## layered hexagonal AlN co-doped with 8.33 cat% Mg and 8.33 cat% Zr, held flat, epitaxially strained to the (0001) plane of the wurtzite phase at +3% biaxial strain, single Al40Mg4Zr4N48 SQS
r2SCAN+rVV10 results
remark: not checked against measurements
lattice constant a: 3.269 Å
c lattice parameter: 4.340 Å

## m-HfO2, nearest-neighbor Al_Hf–Al_Hf pair, charge -1, spin 1/2, about C1 symmetry, nucleus: Al with 4 O at 1.84 to 1.88 Å, part of the defect, 2.62 Å from the atom with the most spin
PBEsol on HSE06 geometries results
remark: this charge is never the stable one; the isotropic part lacks core polarization
²⁷Al Fermi contact coupling A_iso: -12.0 MHz
²⁷Al dipolar hyperfine coupling b (A_∥ = a_iso + 2b): 0.47 MHz

## H3PO4-induced Si–C bond scission in Si(OSiH3)2(OH)–CH3 (low-k OSG cluster model) in water, plus 3 explicit H2O, etchant conc. 1 M, proceeding associatively on a path other than the lowest found
PBE0-D3(BJ)/SMD//B3LYP-D4 results
remark: this method missed its lab check
activation free energy at 25 °C (largest rise from the reactants or any earlier minimum): 185.7 kJ/mol

## hydroxylated (101) face of α-cristobalite SiO2 with 4.9 OH nm⁻² present as single silanols, band of the bend of OH bonded to Mo and Si (one mode per cell) at the reacting site after the step O-MoOCl3* + H → O-MoOCl2* + HCl (earlier: MoOCl4 binds at O-H and loses Cl as HCl), A_cell = 1.6 nm²
r2SCAN+rVV10 results
remark: not checked against measurements; the product may have lower forms
infrared intensity per cell for polarization perpendicular to the surface: 100 km/mol

## Fe (Im-3m), pure shear stress on the (112) plane in the [11-1] direction
PBEsol results
relative volume change at 21% shear strain: 2.5 %

## the gas-phase dissociative ionization e⁻ + SnMe3(iPr) → SnMe2(iPr) + CH3⁺ + 2 e⁻
CCSD(T)//ωB97X-D3(BJ) results
remark: not checked against measurements
minimum energy thermochemically required for the reaction at 0 K: 12.80 eV

## RuSi (Pm-3m), I_i migration, at the energy minimum I displaces one Si atom and sits on its lattice site
RPBE + harmonic transition-state theory on rescaled r2SCAN geometries and vibrations results
remark: not checked against measurements; the small cell strains the interstitial, raising its energy; the small cell strains the saddle, raising its energy; one saddle of the network is mostly a move of host atoms, with an assumed prefactor; most of the impurity would be trapped at vacancies, so a measured diffusivity would be lower
log₁₀[D(100 °C)/(m² s⁻¹)]: -30.8
log₁₀[D(400 °C)/(m² s⁻¹)]: -20.5
log₁₀[D(800 °C)/(m² s⁻¹)]: -15.7
diffusion activation energy Q (from the slope of the Arrhenius plot at 400 °C): 1.71 eV
log₁₀ of the diffusivity prefactor in m²/s at 400 °C: -7.7

## P on Si's site with added H near the interface of nitrided SiO2 on the polar faces of 4H-SiC, 0.7 Å inside 4H-SiC at interface 1 with nitrided SiO2 (Si face, (0001))
r2SCAN results
remark: one site in one model; its depth differs with its charge; not checked against measurements
binding energy of H relative to a free H atom (positive if bound), charge state +1 before and after binding: 1.42 eV

## wurtzite Zn0.67Mg0.33O with 2.08% of the anions replaced by Se, σ = 0, Zn32Mg16O47Se SQS (one configuration), homogeneous P reversal, wurtzite → h-BN-like → inverted wurtzite
PBEsol results
remark: the same calculation in r2SCAN+rVV10 missed its lab check; real films switch at far lower fields
forward intrinsic coercive field (maximum-slope estimate from the switching path): 13.0 MV/cm
E_c,int from the path's maximum slope, backward direction: 11.8 MV/cm

## amorphous Ga-Zn-O with Ga:Zn = 1:2, Zn atom (neighbours O at 1.94, 1.98 and 2.02 Å; H at 1.60 Å; nearest metal Zn at 2.65 Å; 1.6 Å from the defect) at an O vacancy holding one H (charge -1; as H on metal; the missing O was bonded to 1 Ga and 2 Zn; nearest metals Zn at 1.3 Å, Zn at 2.0 Å, Ga at 2.7 Å, Ga at 3.2 Å and Ga at 3.4 Å)
LAK on r2SCAN geometries results
remark: such values missed their lab check; a learned potential made the glass; metals trap two of the electrons, and in HSE06 such forms are almost never as stable as charge +1
⁶⁷Zn quadrupolar coupling constant C_Q: 19.5 MHz
electric field gradient asymmetry parameter: 0.72

## the reaction Al(CH3)F* → AlF* + CH3* on Al/Ru-terminated RuAl(110)
rev-vdW-DF2 results
remark: this method puts whole depositions too far uphill
reaction energy at infinite separation of the adsorbed species: -0.24 eV

## AlN, nearest-neighbor V_Al–Ga_Al pair, spin magnetic moments of 3 and 2 μB in charge states 0 and -1, respectively
DD-r2SCAN results
remark: the carrier changes its orbital on the way; such barriers missed their lab check, and real ones can be far lower
Marcus-theory energy barrier to hole capture, initial charge -1: 1.10 eV

## polar orthorhombic (Pca21) Hf0.5Zr0.5O2 with Sc on 12.5% of the cation sites and compensating vacancies on 3.12% of the O sites, (111) film at +2% biaxial strain, one quasi-random Hf14Zr14Sc4O62 cell, uniform polarization reversal through the tetragonal structure
r2SCAN+rVV10 results
remark: this method missed its lab check; the polar phase is strongly distorted; real films switch at far lower fields
forward intrinsic coercive field (maximum-slope estimate from the switching path): 3.3 MV/cm
E_c,int from the path's maximum slope, backward direction: 3.1 MV/cm

## Si0.5Ge0.5(100)-(2×1), with one H on each dimer atom, band of the symmetric N-C stretch of CH3 bonded to N (3 modes per cell) at the reacting site after the step Si-H* + Hf(NMe2)4 → Si-Hf(NMe2)3* + HNMe2, 1.2 nm² cell
PBEsol results
remark: one random arrangement of the alloy; the product may have lower forms
bond length averaged over the stretching bonds: 1.445 Å

## Ag_i in amorphous ZrSiO4, charge state +1, E_F at midgap, averaged over the lowest-energy site of each cell
r2SCAN+rVV10 on r2SCAN geometries results
remark: not checked against measurements; a learned potential made the glass
solution energy with bulk silver as the reference state: 0.29 eV
E_sol (ref. free Ag atom): -2.89 eV

## alpha-quartz GeO2, nearest-neighbor F_O–Al_Ge pair, charge -1, spin 1/2, about C1 symmetry, nucleus: O with 1 Ge at 1.71 Å and 1 Al at 1.74 Å, 3.23 Å from the atom with the most spin
r2SCAN on HSE06 geometries results
remark: this charge is never the stable one; in a test radical the isotropic part was over 25% off the all-electron value
¹⁷O A_iso: -25.9 MHz
A_dip(¹⁷O) (A∥ = A_iso + 2A_dip): -1.12 MHz

## La:Hf0.5Zr0.5O2 in the antipolar Pbca phase, 12.5 cation% La, with compensating V_O on 3.12% of O sites, epitaxially strained to the (001) plane of the polar phase at 0% biaxial strain, in its own lowest-energy orientation, single Hf14Zr14La4O62 SQS
r2SCAN results
remark: not checked against measurements
shortest edge length of the pseudo-cubic unit cell: 5.125 Å
intermediate edge length of the pseudocubic cell: 5.164 Å
longest edge of the pseudocubic cell: 5.308 Å

## a-HfO2 on monolayer WS2, O atom (bonded to 2 Hf at 1.92 to 1.96 Å with an angle of 137°; 4.7 Å from the defect's centre; 6.6 Å into the amorphous HfO2 from the other interface) at an O vacancy (charge 0; 5.2 Å into the amorphous HfO2 from the interface) in a stack
r2SCAN ΔSCF on HSE06+D3(BJ) geometries results
remark: atoms' shifts narrowly missed their lab check; one small model of the interface
ΔE_B(O 1s) relative to the same atom in the defect-free system: -0.01 eV

## amorphous In-Ga-O with In:Ga = 1:5, O atom (neighbours Ga at 1.82 Å (which has 4 O), Ga at 1.97 Å (4 O), In at 2.10 Å (5 O); 2.28 Å from the defect) at an O vacancy (charge +2; the missing O was bonded to 1 In and 2 Ga; nearest metals Ga at 2.2 Å, In at 2.3 Å, Ga at 2.7 Å, Ga at 2.9 Å and Ga at 3.3 Å)
r2SCAN with a full core hole results
remark: such values missed their lab check; a learned potential made the glass
ΔE_onset (O K-edge XAS, relative to the same atom without the defect): -0.26 eV
defect-induced shift of the same atom's O K-edge absorption centroid: -0.21 eV

## Ir-for-Si substitution at one site 5.1 Å below the Si-terminated C49-TiSi2(021) surface, axis setting a < c < b
RPBE on rescaled rev-vdW-DF2 geometries results
remark: the same calculation in rev-vdW-DF2 missed its lab check on pure metals; the real surface would probably be partly covered by its own adatoms
substitutional formation energy E_form (Ir supplied by solid iridium, Si removed to solid silicon): 0.08 eV

## non-crystalline In–Ga–Zn oxide with [In]:[Ga]:[Zn] = 2:1:3, In atom (bonded to 6 O; 2.67 Å from the defect) at interstitial H (charge -1; as a hydroxyl; nearest metals Ga at 2.3 Å, In at 2.7 Å, Zn at 2.7 Å, In at 2.9 Å and In at 3.0 Å)
r2SCAN results
remark: such values missed their lab check, which had only other elements; a learned potential made the glass; the structure isn't a minimum in HSE06; it may ionize in a larger cell; metals trap two of the electrons, and in HSE06 such forms are almost never as stable as charge +1
¹¹⁵In quadrupolar coupling constant C_Q: -316 MHz
electric field gradient asymmetry parameter: 0.45

## pseudomorphic Si0.5Ge0.5 on Si(001), Si atom (bonded to 1 H at 1.71 Å and 4 Si at 2.33 to 2.53 Å; bonded to the added H; 6.3 Å into the Si from the interface) at interstitial H (charge -1; 7.3 Å into the Si from the interface) in a stack
r2SCAN ΔSCF on HSE06 geometries results
remark: atoms' shifts narrowly missed their lab check; one small model of the interface; the frozen core made Si's shifts 12% too large in test molecules
ΔE_B(Si 2p) relative to the same atom in the defect-free system: -0.42 eV

## hydroxylated h-La2O3(0001) slab carrying 10.0 OH groups per nm², band of the antisymmetric La-O stretch of O bonded to Hf and three La (mixed with the Hf-O stretch of OH bonded to Hf and two La; skeletal bend at La bonded to eight O; one mode per cell) at the reacting site after the step O-H* + HfCl4 → O-HfCl3* + HCl, A_cell = 1.2 nm²
r2SCAN+rVV10 results
remark: one of several forms of this termination; the product may have lower forms
bond length averaged over the stretching bonds: 2.491 Å
k_∥ (Cartesian, interatomic, along the bond): 1.0 eV/Å²
proportion of the band due to the named motion: 28 %

## 4H-SiC (P63mc), nearest-neighbor Sc_Si–O_C pair, energetically preferred configuration in each charge state
HSE06 results
remark: not checked against measurements
defect level E(0/-1) − E_v, hydrostatic strain with ΔV/V₀ = -1.5%: 2.615 eV
defect level E(0/-1) − E_v, hydrostatic strain with ΔV/V₀ = +1.5%: 2.557 eV
Fermi level above E_V at which the stable charge state changes between 0 and -1, with +2% biaxial strain in the (001) plane: 2.709 eV
(0/-1) charge transition level above the VBM at -1% strain under uniaxial stress along [100], most favorable defect orientation: 2.488 eV
(0/-1) charge transition level above the VBM at +1% strain under uniaxial stress along [100], most favorable defect orientation: 2.633 eV